Computed values

Within r2SCAN+rVV10, Bi3Y6SbTe2 (C2/m) is found to have a formation energy of -1.35 eV per atom.